DFT results

compound	symmetry	method	lowest zone-center optical phonon frequency (negative if imaginary) [cm⁻¹]
Rh2Co3PtAl2	Pmmm	MACE-MPA-0 (machine-learned potential)	73.09
tetragonal Ba₄PBiS	I4mm	MACE-MPA-0 (machine-learned potential)	-67.48